compound	case	theory	remark	initial-state Si 2p binding-energy shift from the perfect crystal (one atom 1.3 Å from the defect's centre) [eV]	initial-state Si 2p binding-energy shift from the perfect crystal (one atom 2.3 Å from the defect's centre, the lower in value of 2 sorts there) [eV]	initial-state Si 2p binding-energy shift from the perfect crystal (one atom 2.3 Å from the defect's centre, the higher in value of 2 sorts there) [eV]	initial-state Si 2p binding-energy shift from the perfect crystal (one atom 2.4 Å from the defect's centre) [eV]	initial-state Si 2p binding-energy shift from the perfect crystal (one atom 3.9 Å from the defect's centre, the lower in value of 2 sorts there) [eV]	initial-state Si 2p binding-energy shift from the perfect crystal (one atom 3.9 Å from the defect's centre, the higher in value of 2 sorts there) [eV]
4H-silicon carbide	complex of a Sc dopant on a Si site and Si on the C site, polytype 4H, defect charge +1, positions: Si (4-fold C coordination, 1.88-1.89 Å) and C (4-fold Si coordination, 1.88-1.90 Å)	DFT-r2SCAN	such values missed their lab check; the frozen core may make Si's shifts 10 to 20% too large	0.10	0.38	0.55	0.42	0.65	0.79